Task: estimate the r2SCAN+D4 result for monoclinic YBr (P21/m).
Answer: atomic volume 30.2 Å³/atom